When a surface Ge atom (bonded to 2 Ge, and to 2 O of the adsorbate; 3.6 Å below the adsorbate-free surface's top heavy atom) beside reacted RuO4 (inserted into a surface bond) on chlorine-passivated Ge(100)-2×1 surface with a single Cl on every dimer atom (surface coverage 0.78 nm⁻²) is calculated with HSE06 ΔSCF on r²SCAN+rVV10 geometries (remark: its lab check passed, but had no case like this; a 3p hole stands in for the 3d one; other products may be lower), the BE(Ge 3d5/2) relative to E$_{vac}$ of the surface prior to adsorption (single-line experimental calibration) is 36.40 eV and the ΔBE(Ge 3d5/2) vs. the substrate peak is 1.04 eV.